{"compound": "chemisorbed O on 1 ML of Ni on Cu-covered Co(0001) strained by +2%", "method": "the mean of r2SCAN and BEEF-vdW", "O adsorption energy at 1/4 ML coverage [eV]": -2.73, "differential Ead of O (θ from 1/4 to 1/2 ML) [eV]": -1.69, "energy change ΔE for reversing the order of the top two layers beneath an oxygen adlayer [eV per atom]": 0.28}
{"compound": "K hopping along Si²⁺-O-Si⁴⁺ at a Si(001)/SiO2 interface, model A (across 15: Si-O-Si 142°)", "method": "HSE06 (VASP, on relaxed structures, arrangements: 3)", "ΔEf referenced to the same atom in the Si crystal [eV]": -6.48}
{"compound": "2-fold supercell of the Σ11(113) copper grain boundary with sulfur in interstice 2 and oxygen replacing the host atom at the tight site", "method": "PET-MAD (a learned potential)", "energy of segregation per defect [eV]": -0.26, "EGB [J/m²]": -0.0400, "GB excess volume [Å]": 1.26}
{"compound": "Ga for Si in plane 2 (site 2, with 4 Si as neighbours) at a contact of amorphous Ti0.33Si0.67 on Si, sample 4", "method": "HSE06 (VASP, unrelaxed, k points: 2)", "E_seg relative to the bulk [eV]": -0.62, "change in electron Schottky barrier height [eV]": 0.634}